## Fm-3m NaCl(100) on P4/nmm SmSF(001)
r²SCAN+rVV10 results
W$_{sep}$: 0.641 J/m²
shortest film–substrate distance: 2.66 Å
interfacial dipole energy: -1.65 eV

## HgCdTe$_{2}$ (001) [zincblende (100)] on InGaO$_{3}$ (10$\bar{1}$2)
r²SCAN+rVV10 results
W$_{sep}$: 0.424 J/m²
shortest film–substrate distance: 2.55 Å
interfacial dipole energy: -1.03 eV